Calculations on the reaction Rh(C2H4)2(acac)* → Rh(CH3C(O)CHC(CH2)O)(C2H4)2* + H* on Rh(111) precovered with 10.2 O per nm² (1.57 nm² cell, acac: acetylacetonate) with harmonic transition-state theory on RPBE//rev-vdW-DF2 (remark: includes a transfer of charge that depends on the cell, and is probably overstated; may be too fast, as any rise to the separated fragments isn't counted; the reactant is unbound in this method, so this means little) yield a base-10 logarithm of the forward reaction rate constant in s⁻¹ at 200 °C of -3.0, a base-10 logarithm of the forward reaction rate constant in s⁻¹ at 300 °C of -0.3 and a base-10 logarithm of the forward reaction rate constant in s⁻¹ at 400 °C of 1.6.

With harmonic transition-state theory on optB88-vdW//rev-vdW-DF2, we obtain for the reaction Ru(dmpd)2* → Ru(CH3C(CH2)CHC(CH2)CH2)(dmpd)* + H* on Ru(10-15) precovered with 5.9 O per nm² (1.69 nm² cell, dmpd: 2,4-dimethylpentadienyl) (remark: the same calculation in rev-vdW-DF2 missed its lab check on clean surfaces' barriers; the layer rearranges into a higher form than its reference, and a lower one may exist; the search may have missed a lower arrangement of the layer; may be too fast, as any rise to the separated fragments isn't counted) a base-10 logarithm of the forward reaction rate constant in s⁻¹ at 200 °C of 7.3, a base-10 logarithm of the forward reaction rate constant in s⁻¹ at 300 °C of 8.2, a base-10 logarithm of the forward reaction rate constant in s⁻¹ at 400 °C of 8.9 and a log10(s_r) at 300 °C, with s_r the reactive sticking coefficient without blocking by the layer of 0.0.

Calculations on the decomposition of surface-bound Mo(CH2CHCH2)4 to surface-bound Mo(CH2CHCH2)3(CH2CHCH) and H on Mo(110) with 9.1 coadsorbed NH per nm² (in-plane cell area 1.75 nm²) with harmonic transition-state theory on rev-vdW-DF2 (remark: this method missed its lab check on clean surfaces' barriers; the layer rearranges into a higher form than its reference, and a lower one may exist; the layer has a lower arrangement that the search missed; a lower path may have been missed; may be too fast, as any rise to the separated fragments isn't counted) yield a base-10 logarithm of the forward reaction rate constant in s⁻¹ at 200 °C of 5.1, a base-10 logarithm of the forward reaction rate constant in s⁻¹ at 300 °C of 6.6 and a base-10 logarithm of the forward reaction rate constant in s⁻¹ at 400 °C of 7.6.

With harmonic transition-state theory on rev-vdW-DF2, we obtain for the CH3C(O)2CHC(CH)O* + O* → CH3C(O)2CHC(C)O* + OH* step on the (100) surface of Ir (remark: this method missed its lab check on barriers) a log10(k_f/s⁻¹) at 200 °C, per site at unit coverages of 3.5, a log10(k_f/s⁻¹) at 300 °C, per site at unit coverages of 5.1, a log10(k_f/s⁻¹) at 400 °C, per site at unit coverages of 6.3 and a log10 of the reverse rate constant in s⁻¹ at 300 °C, per site at unit coverages of 4.1.